compound; system; method; remark; ΔE vs. 0.625 CaTiO3 (perovskite) + 0.375 NdAlO3 (perovskite) [meV per formula unit]
CaTiO3 (perovskite, 8 f.u. cell, 3 Nd in place of Ca, 3 Al in place of Ti); single quasi-random supercell, zero stress; GGA-PBEsol; "not checked against measurements; the perovskite cell's tilts and polarity may come from its cation order"; 42.5